Compound & Case & Theory & Remark & Result \\
\hline
ZrSSe (Se-Zr-S from the bottom) on ZrSe$_2$ bilayer as its top layer slides from the AbC AcB into the AbC BaC stacking & sites labeled bottom to top, uppercase for anions and lowercase for cations, strained to the same lattice parameter & optB86b-vdW & not checked against measurements & lattice constant 3.735 Å; Δ(V$_{vac}$,top − V$_{vac}$,bottom) -183.3 mV; magnitude of ΔP_2D/2 on switching (out-of-plane dipole per unit area) 0.811 pC/m \\
6-layer MoS$_2$ with stacking sequence AbA-BcB-AbA-BcB-CaC-BcB & stacking notation starts at the bottom, capitals mark anions & r2SCAN+rVV10 & - & unit-cell parameter frozen at the single-layer value 3.171 Å; potential step (top vacuum minus bottom vacuum) -56.5 mV; out-of-plane polarization P_2D (positive upward) -0.500 pC/m \\
bilayer of boron phosphide on WSSe (S-W-Se from the bottom) sliding from AbA Bc to AbA Ca stacking & sites labeled bottom to top, uppercase for anions and lowercase for cations, strained to the same lattice parameter & DFT (LDA) & not checked against measurements & lattice constant 3.186 Å \\
a bilayer of GaSe-type GaInS2 (S-Ga-In-S from the bottom) sliding from AbbA BccB to AbbA CaaC stacking & sites lettered from the bottom, anions in capitals & DFT (LDA) & not checked against measurements & unit-cell parameter frozen at the single-layer value 3.660 Å; Δ(V$_{vac}$,top − V$_{vac}$,bottom) 23.1 mV; magnitude of ΔP_2D/2 on switching (out-of-plane dipole per unit area) 0.102 pC/m; sliding barrier (out of AbbA BccB stacking) 18.38 meV per unit cell; sliding barrier per area (out of AbbA BccB stacking) 1.584 meV/Å²; sliding barrier (out of AbbA CaaC stacking) 13.88 meV per unit cell \\
a bilayer of BiTeI (I-Bi-Te from the bottom) on BiTeI (Te-Bi-I from the bottom) sliding from AbC AbC to AbC BcA stacking & sites lettered from the bottom, anions in capitals & rev-vdW-DF2 & not checked against measurements & unit-cell parameter frozen at the single-layer value 4.354 Å \\
a bilayer of SnSSe (Se-Sn-S from the bottom) on ZrS2 sliding from AbC AbC to AbC BcA stacking & sites lettered from the bottom, anions in capitals, strained to a common lattice & rev-vdW-DF2 & not checked against measurements & lattice constant 3.706 Å; Δ(V$_{vac}$,top − V$_{vac}$,bottom) -65.3 mV; magnitude of ΔP_2D/2 on switching (out-of-plane dipole per unit area) 0.289 pC/m \\
PtSSe (Se-Pt-S from the bottom) on PtSe$_2$ bilayer as its top layer slides from the AbC AcB into the AbC BaC stacking & sites labeled bottom to top, uppercase for anions and lowercase for cations, strained to the same lattice parameter & r2SCAN+rVV10 & not checked against measurements & lattice constant 3.646 Å; ε$_{biax}$(PtSe$_2$ layer) -1.12 %; in-plane biaxial strain of the PtSSe (Se-Pt-S, bottom to top) layer 1.09 %; absolute vacuum-level offset across a lone PtSSe layer on this lattice 0.736 V; Δ(V$_{vac}$,top − V$_{vac}$,bottom) -157.7 mV; magnitude of ΔP_2D/2 on switching (out-of-plane dipole per unit area) 0.698 pC/m \\
bilayer of GaSe-type GaInS2 (S-In-Ga-S from the bottom) on HfSe2 sliding from AbC AccA to AbC BaaB stacking & sites labeled bottom to top, uppercase for anions and lowercase for cations, strained to the same lattice parameter & r2SCAN+rVV10 & not checked against measurements & lattice constant 3.728 Å; ε$_{biax}$(HfSe$_2$ layer) -0.54 %; biaxial strain of the GaSe-type GaInS2 (S-In-Ga-S from the bottom) layer 0.51 %; magnitude of the electrostatic potential step across a lone GaSe-type GaInS2 layer on this lattice 0.381 V; Δ(V$_{vac}$,top − V$_{vac}$,bottom) -44.7 mV; magnitude of ΔP_2D/2 on switching (out-of-plane dipole per unit area) 0.198 pC/m \\